Compound, Space group, System, experimental value, Method, Remark, Result
ordered FeSn₁.₅Si₀.₅, "I4mm, no. 107", -, -, PET-OMat-S (machine-learned potential), -, mean atomic volume 18.1 Å³/atom
CaGe4O9, C2, "+1% biaxial strain in the (010) plane, other dimensions held", -, r2SCAN, -, calculated smallest valence-to-conduction band gap at the same k-point 3.864 eV
BeCd₂S₃, "Cmc2₁, no. 36", -, -, PET-OMAD-S+D3(BJ) (machine-learned potential), -, ΔEf -0.83 eV/atom
Sr₆SnGeNF, "F4̄3m, no. 216", -, -, PBEsol, -, mean atomic volume 26.8 Å³/atom
HfTiN2S, I4mm, +1% biaxial strain in the (001) plane, -, HSE06, without LO-TO splitting, ω_max(Γ) 669 cm^-1
NaIrTe₂, "R3m, no. 160", -, -, HSE06, -, calculated band-gap energy 1.03 eV
CaMgSeS, "Amm2, no. 38", -, -, HSE06, -, mean atomic volume 24.0 Å³/atom
ZrTiZnIn, P4mm, -, -, PBEsol, -, lowest optical phonon frequency at Γ (imaginary shown as negative) 100.4 cm^-1; basal-plane ρe-ph at room temperature 25.15 uOhm cm; c-axis ρe-ph at room temperature 99.00 uOhm cm; electron-phonon coupling constant λ 0.331; electron mean free path λ (300 K) 4.641 nm
Ti₂NbAl₅, "Pmmm, no. 47", -, -, SCAN, -, mean atomic volume 15.9 Å³/atom
Si₄GeC₃, "P4̄3m, no. 215", -, -, r2SCAN, -, mean atomic volume 12.7 Å³/atom
Au₂AgCoIn₂, "P4̄m2, no. 115", -, -, PBEsol, not the ground state, lowest optical phonon frequency at Γ (imaginary shown as negative) 55.92 cm^-1
Cd₃In₂GaBi₃S₃, "Cm, no. 8", -, -, r²SCAN+D3(BJ)+SOC, doubtful: it includes the strain energy of another functional's geometry, ΔEf -0.35 eV/atom
Sc₂ZnAl₃, "R3̄m, no. 166", "+1.5% biaxial strain in the (0001) plane, other dimensions held", -, r2SCAN, -, DOS within ~0.2 eV of EF 0.671 states/eV per atom; elastic strain energy 5.778 meV per atom; avg. in-plane stress (+ = tension) 3.345 GPa
rutile TiO₂, -, +3.6% shear strain between [110] and [001], "unstrained TiO2 (rutile, P42/mnm): smallest direct gap 3.2 eV", LC-ωPBE, -, calculated smallest valence-to-conduction band gap at the same k-point 8.755 eV
BaLuO₆Br, "P312, no. 149", -, -, PBEsol, without LO-TO splitting, ω_max(Γ) 615 cm^-1
Mg3ZnSe4, P-43m, -, -, AM05, -, calculated smallest valence-to-conduction band gap at the same k-point 2.161 eV
AlGaSTe2, Cc, -, -, HSE06, doubtful: it includes the strain energy of another functional's geometry, mixing energy relative to Ga₂STe₂ and Al₂STe₂ in the Imm2 structure 1.632 meV per atom
AuCu₅Sn₂, "Amm2, no. 38", -, -, PBEsol, without LO-TO splitting, ω_max(Γ) 209 cm^-1
Cu₂SiSe₃, "Imm2, no. 44", at 2 GPa, -, optB88-vdW, -, DOS within ~0.2 eV of EF 0.112 states/eV per atom
PbGe₄SSe₄, "R3m, no. 160", -, -, PET-OMat-S (machine-learned potential), -, ΔEf -0.28 eV/atom
SrPt₂Zn₃, "P6/mmm, no. 191", +3.38% shear strain between [11-20] and [1-100], -, HSE06, -, DOS within ~0.2 eV of EF 0.321 states/eV per atom; elastic strain energy 2.555 meV per atom; shearing stress (τ) 1.264 GPa
ordered Ta₀.₇₅Nb₀.₂₅As₀.₂₅Sb₀.₇₅, "Cm, no. 8", -, -, PET-OMAD-S (machine-learned potential), without LO-TO splitting, ω_max(Γ) 267 cm^-1
MgGa₂Se₄, "P4̄2m, no. 111", -, -, r2SCAN, -, ΔEf -0.92 eV/atom
Li₃SbSe₃S, "Cm, no. 8", -, -, PBEsol, -, Voigt–Reuss–Hill shear modulus 9.66 GPa; modulus of elasticity (Hill average) 25.94 GPa; max. Γ phonon freq. (computed cell) 399.3 cm^-1; mixing energy relative to Li₃SbS₄ and Li₃SbSe₄ in the I4̄2m structure 0.048 meV per atom; Poisson's ratio νH in the Hill approximation 0.342; vL (polycrystal) 3.350 km s⁻¹